revTPSS predicts that NbWPtAl3 [R3m] (remark: doubtful: it includes the strain energy of another functional's geometry) has an energy of mixing from W2PtAl3 and Nb2PtAl3 in the R-3m structure of -29.74 meV/atom.